DFT results

[r2SCAN+D3(BJ)] monoclinic YNbO4, lanthanum on the yttrium site, substituted fraction x = 1/8 (remark: doubtful: it includes the strain energy of another functional's geometry): energy of substitution = 0.55 eV
[PET-MAD-S 1.6 (machine-learned potential)] Y3Ni6Al2 (space group Im-3m), Zn substituting for Al, 1 in 8: energy of substitution = 0.55 eV
[GGA-PBEsol] Gd6FeBi2 (space group P-62m, hexagonal), cadmium on the bismuth site, substituted fraction x = 1/6 (remark: doubtful): energy of substitution = 1.66 eV
[r²SCAN] HfTa4VC4 (space group P2/m), S substituting for C (next to 2 Hf, 3 Ta and 1 V), 1 in 16: energy of substitution = 1.34 eV